r2SCAN meta-GGA predicts that Sc5Ta4S [I4/mmm, no. 139] (remark: doubtful) has a density of states within about 0.2 eV of the Fermi level of 0.809 states/eV per atom.
r2SCAN meta-GGA gives Ag5Al4 [Immm, no. 71] (+2.4% (010) biaxial strain) a lattice constant a of 3.973 Å, a lattice constant b of 8.455 Å, a lattice constant c of 8.938 Å, a density of 7.160 g/cm³, a mean distance to the nearest neighbour of 2.805 Å and a shortest distance from Al to its first shell of neighbours of 2.814 Å.
HSE06 hybrid DFT predicts that CaIn2SiO6 [Cc] (at 2 GPa) has a computed band gap of 3.79 eV.
DFT-LDA gives MoPtSe2Te2 [P-3m1] (remark: doubtful: it includes the strain energy of another functional's geometry) a formation energy of -0.22 eV per atom.